Computed values

Mn (manganese) [Fm-3m], (110) facet, 5.0-Å-thick slab by PBEsol (remark: doubtful: it includes the strain energy of another functional's geometry) => specific surface energy 3.48 J m-2
MoN [P63/mmc], (11-20) surface, 7.1 Å film by PBEsol => specific surface energy 2.70 J m-2
Pd2As(10-10) surface [P-62m], 11.6-Å-thick slab by PBEsol => specific surface energy 1.01 J m-2
InGaAsSb(11-20) surface [R3m], 4.4-Å-thick slab by PET-MAD-S 1.6 (machine-learned potential) => specific surface energy 0.47 J m-2
VMoN2 [P63/mmc], (10-10) surface, 7.3 Å film by LDA (remark: doubtful: it includes the strain energy of another functional's geometry) => specific surface energy 3.10 J m-2
Ta2NbCN2 [Amm2], (010) surface, 4.6 Å film by PBE => specific surface energy 3.17 J m-2
W3Mo4(001) surface [C2/m], 5.2-Å-thick slab by EAM (force field) => specific surface energy 2.57 J m-2
In2AlSb2As [Imm2], (100) surface, 8.8 Å film by PBE (remark: doubtful: it includes the strain energy of another functional's geometry) => specific surface energy 0.38 J m-2
RhNiAl2(110) surface [P4/mmm], 4.2-Å-thick slab by LDA (remark: doubtful: it includes the strain energy of another functional's geometry) => specific surface energy 2.10 J m-2
Pb2SSe [P3m1], (11-20) surface, 5.0 Å film by PBEsol => specific surface energy 0.20 J m-2
Ag2Ni3Sn2(010) surface [Cm], 8.0-Å-thick slab by LDA (remark: doubtful: it includes the strain energy of another functional's geometry) => specific surface energy 1.34 J m-2
CSi3 [P3m1], (11-20) surface, 10.1 Å film by PET-OMAD-S (machine-learned potential) => specific surface energy 0.71 J m-2
α-bismuth(0001) surface, 7.8-Å-thick slab by MACE-MPA-0 (machine-learned potential) => specific surface energy 0.16 J m-2 [observed: Bi (phase not stated): mean surface energy 0.55 J/m² (523 K, approximate value)]
Sn2GeSeTe2(11-20) surface [P3m1], 4.3-Å-thick slab by MACE-MPA-0 (machine-learned potential) => specific surface energy 0.14 J m-2
theta-alumina(001) surface [C2/m], 22.0-Å-thick slab by PBE => specific surface energy 1.41 J m-2 [observed: Al2O3 (phase not stated): mean surface energy 0.905 J/m² (face)]
PdNiGe [P4/nmm], (100) surface, 7.2 Å film by PBEsol => specific surface energy 1.77 J m-2
InGaAlP3(11-20) surface [P3m1], 4.0-Å-thick slab by PBEsol => specific surface energy 0.65 J m-2
Ti2N2O(010) surface [Cmc21], 9.0-Å-thick slab by LDA (remark: doubtful: it includes the strain energy of another functional's geometry) => specific surface energy 1.56 J m-2
Mo [Im-3m], (110) surface, 4.5 Å film by r2SCAN (remark: doubtful: it includes the strain energy of another functional's geometry) => specific surface energy 2.91 J m-2 [observed: Mo (Im-3m): mean surface energy 1.96 J/m² (solid-vapor, at the melting point)]
TaWN2(100) surface [Imm2], 4.4-Å-thick slab by r2SCAN (remark: doubtful: it includes the strain energy of another functional's geometry) => specific surface energy 2.84 J m-2
monoclinic KO3Cl(010) surface, 11.2-Å-thick slab by r2SCAN => specific surface energy 0.24 J m-2
CoNiAs2(010) surface [Pnnm], 12.5-Å-thick slab by SevenNet-0 (machine-learned potential) => specific surface energy 0.72 J m-2
MgZnTe2(11-20) surface [R3m], 4.4-Å-thick slab by r2SCAN => specific surface energy 0.28 J m-2
Al2CTe(11-20) surface [R3m], 5.5-Å-thick slab by PBEsol (remark: doubtful: it includes the strain energy of another functional's geometry) => specific surface energy 0.82 J m-2
ε-Ag3Sn [Pmmn], (100) surface, 7.2 Å film by PBEsol => specific surface energy 0.79 J m-2
rock-salt ScN [Fm-3m], (001) surface, 11.2 Å film by PBEsol => specific surface energy 1.34 J m-2
zinc-blende InP [F-43m], (110) surface, 16.6 Å film by r2SCAN+rVV10 (remark: doubtful: it includes the strain energy of another functional's geometry) => specific surface energy 0.85 J m-2 [observed: surface energy 0.86 J/m² (single crystal, (110) face, indentation bend fracture)]
MoSi [P213], (001) surface, 9.7 Å film by optB86b-vdW (remark: doubtful: it includes the strain energy of another functional's geometry) => specific surface energy 2.53 J m-2
Cu4TiS4(001) surface [I-42m], 15.7-Å-thick slab by PET-OMAD-S+D3(BJ) (machine-learned potential) => specific surface energy 0.70 J m-2
NaHg2 [P6/mmm], (10-10) surface, 13.5 Å film by PET-OMAD-S (machine-learned potential) => specific surface energy 0.58 J m-2
TiSe (titanium monoselenide) [Pnma], (001) facet, 6.3-Å-thick slab by PET-MAD-S 1.6 (machine-learned potential) => specific surface energy 0.65 J m-2
Ti2CN(11-20) surface [R-3m], 9.1-Å-thick slab by PBE => specific surface energy 3.17 J m-2